| crystal | symmetry | system | functional | remark | result |
|---|---|---|---|---|---|
| Ru2NiAl3 | Cmmm | - | HISS | - | electronic density of states near the Fermi level (within about 0.2 eV) 0.167 states/eV per atom |
| ordered Sc$_{0.5}$In$_{0.5}$N | #156 | under uniaxial strain of -1.5% in the [1-100] direction | r²SCAN | - | length of lattice vector a 3.518 Å; unit-cell parameter c 5.525 Å; density 5.213 g/cm^3; average distance from each atom to its closest neighbor 2.119 Å; d$_{min}$(In–first shell) 2.153 Å; distance from In to its farthest first-shell neighbor 2.183 Å |
| ScHfRh$_{2}$ | #225 | - | rev-vdW-DF2 | - | formation energy from the elements -0.95 eV per atom |
| BeZn$_{2}$S$_{2}$Se | #156 | - | HSE | doubtful: it includes the strain energy of another functional's geometry | formation energy from the elements -0.91 eV per atom |
| cubic pyrochlore Ca$_{2}$Ta$_{2}$O$_{7}$ | - | under uniaxial strain of -3% in the [111] direction | PET-OMat-S (machine-learned potential) | - | strain energy per atom 9.859 meV per atom; uniaxial stress (tension positive) -7.914 GPa |
| Hg$_{3}$SeTe$_{2}$ | #119 | under uniaxial strain of -2.25% in the [100] direction | r²SCAN | - | volume 33.3 Å³/atom |
| PbGaAlSe$_{4}$ | #125 | - | r2SCAN+rVV10 | - | formation energy from the elements -0.81 eV per atom |
| Sc3Au2Zn3 | P-62m | - | r²SCAN | doubtful: the k-mesh, or the interpolation on it, may be too coarse | length of lattice vector a 7.027 Å; unit-cell parameter c 3.523 Å |
| ordered In$_{0.4}$Al$_{0.6}$P | #119 | at p = 1 GPa | PET-MAD-S 1.6 (machine-learned potential) | - | lowest q = 0 optical phonon frequency ν$_{opt}$ (minus sign if imaginary) 60.69 cm-1 |
| ZrW2S5Se | Cm | - | HSE | - | calculated E$_{g}$ 0.00 eV |
| NaYS2 | R-3m | - | HSE | - | calculated lowest direct bandgap 4.184 eV |
| ordered Sr$_{0.5}$Ca$_{0.5}$Fe$_{2}$Ge$_{2}$ | #65 | - | HSE | without LO-TO splitting | top zone-centre optical mode 267 cm-1 |
| α-Bi2SeO5 | Aem2 | - | MACE-MPA-0+D3(BJ) (machine-learned potential) | - | lowest q = 0 optical phonon frequency ν$_{opt}$ (minus sign if imaginary) -37.37 cm-1 |
| NaCdGaTe$_{3}$ | #8 | - | LDA | - | orientationally averaged effective hole mass (harmonic average) 0.847 m0 |
| Cu2Al2SeSTe2 | C2 | +3% uniaxial strain along [010], other dimensions held | optB88-vdW | - | calculated E$_{g}$ 0.63 eV |
| Au$_{5}$Ag | #123 | - | r²SCAN | without LO-TO splitting | top zone-centre optical mode 149 cm-1 |